Simulation summary

Compound & Case & Method & Remark & Integrated IR absorption intensity per cell, polarised along the surface normal [km/mol] \\
\hline
Q³ α-cristobalite SiO$_2$(101) surface (4.9 SiOH nm⁻²) & band of the O-H stretch of hydrogen-bonded OH bonded to Si (one mode per cell) at the reacting site before the step O-HfCl3* + glycol → O-HfCl2(OCH2CH2OH)* + HCl (earlier: HfCl4 binds at O-H and loses Cl as HCl), 1.6 nm² supercell & r2SCAN+rVV10 & not checked against measurements & 110 \\